Within PBEsol, BrCu2N in P-6m2, No. 187 (lattice parameters set to Cu2NI values) is found to have a mean NN distance of 2.044 angstrom and a Br-site bond distance averaged over the first neighbor shell of 2.127 angstrom. Bi2GeS2Te2 in Pmm2, No. 25 was studied in optB86b-vdW (remark: doubtful: it includes the strain energy of another functional's geometry), where its heat of formation equals -0.18 eV per atom. AgSbS2 in Pnma (+1% biaxial strain in the (010) plane) was studied in HSE06, where its maximum first-shell Ag–neighbour separation r_max equals 2.615 angstrom and its perpendicular strain ε_⊥ along the (010) normal equals -0.597 %. Nb7Ni in R-3m, No. 166 (uniaxially strained by +1% along [11-20], zero transverse strain) was studied in PBEsol, where its electronic DOS in a window of about ±0.4 eV centered on the Fermi energy equals 0.981 states/eV per atom, its strain energy equals 1.358 meV/atom and its uniaxial stress (tension positive) equals 2.432 GPa.